Computed values

formula; space group; system; theory; static ε_r
ordered SrBr0.75Cl1.25; Pm; strained +1.8% in shear between [100] and [010]; r2SCAN; 5.9